Calculated properties

gaseous SiH2(NSi2H6), name: (disilylamido)dihydridosilicon by G0W0@ωB97X-D3(BJ)//ωB97X-D3(BJ) (remark: not checked against measurements) → BE of occupied level 7 (levels counted from the highest, degeneracies grouped) 13.7 eV, BE of occupied level 8 (levels counted from the highest, degeneracies grouped) 14.0 eV, BE of occupied level 9 (levels counted from the highest, degeneracies grouped) 14.2 eV, BE of occupied level 10 (levels counted from the highest, degeneracies grouped) 16.8 eV, BE of occupied level 11 (levels counted from the highest, degeneracies grouped) 18.4 eV, BE of occupied level 12 (levels counted from the highest, degeneracies grouped) 18.7 eV
gaseous SiH2(iPr), name: dihydrido(isopropyl)silicon by G0W0@ωB97X-D3(BJ)//ωB97X-D3(BJ) (remark: not checked against measurements) → BE of occupied level 7 (levels counted from the highest, degeneracies grouped) 13.9 eV, BE of occupied level 8 (levels counted from the highest, degeneracies grouped) 14.5 eV, BE of occupied level 9 (levels counted from the highest, degeneracies grouped) 14.9 eV, BE of occupied level 10 (levels counted from the highest, degeneracies grouped) 15.7 eV, BE of occupied level 11 (levels counted from the highest, degeneracies grouped) 16.7 eV, BE of occupied level 12 (levels counted from the highest, degeneracies grouped) 17.2 eV
gaseous TiF4(NCMe), name: (acetonitrile)tetrafluorotitanium by G0W0@ωB97X-D3(BJ)//ωB97X-D3(BJ) (remark: not checked against measurements) → BE of occupied level 7 (levels counted from the highest, degeneracies grouped) 15.6 eV, BE of occupied level 8 (levels counted from the highest, degeneracies grouped) 15.8 eV, BE of occupied level 9 (levels counted from the highest, degeneracies grouped) 16.5 eV, BE of occupied level 10 (levels counted from the highest, degeneracies grouped) 17.3 eV, BE of occupied level 11 (levels counted from the highest, degeneracies grouped) 18.7 eV, BE of occupied level 12 (levels counted from the highest, degeneracies grouped) 26.2 eV
gaseous NiH(dmamp), name: (1-dimethylamino-2-methyl-2-propoxo)hydridonickel by G0W0@ωB97X-D3(BJ)//ωB97X-D3(BJ) (remark: not checked against measurements) → BE of occupied level 7 (levels counted from the highest, degeneracies grouped) 10.1 eV, BE of occupied level 8 (levels counted from the highest, degeneracies grouped) 10.2 eV, BE of occupied level 9 (levels counted from the highest, degeneracies grouped) 10.5 eV, BE of occupied level 10 (levels counted from the highest, degeneracies grouped) 10.5 eV, BE of occupied level 11 (levels counted from the highest, degeneracies grouped) 11.2 eV, BE of occupied level 12 (levels counted from the highest, degeneracies grouped) 11.3 eV